Calculated properties

## dissociative electron ionisation of an isolated CF3Cl molecule into CF3⁺, atomic chlorine and 2 outgoing electrons
B2GP-PLYP-D3(BJ)//ωB97X-D3(BJ) results
remark: this method's mean absolute error is over its lab check's limit
0 K thermochemical limit for the reaction: 12.62 eV

## gas-phase DEA reaction WHCl2 + e⁻ → WCl2⁻ + H
PBE0-D3(BJ)//ωB97X-D3(BJ) results
remark: not checked against measurements; a ground state's spin is unsure
0 K thermochemical limit for the reaction: 1.10 eV

## ionizing electron–FeI2(CO) collision producing FeI2 + CO⁺ + 2e in the gas phase
r²SCAN-D4//ωB97X-D3(BJ) results
remark: not checked against measurements
0 K thermochemical limit for the reaction: 14.71 eV

## gas-phase dissociative ionization e⁻ + Ag(MeCp) → Ag⁺ + MeCp + 2 e⁻
PBE0-D3(BJ)//ωB97X-D3(BJ) results
remark: not checked against measurements
0 K thermochemical limit for the reaction: 8.97 eV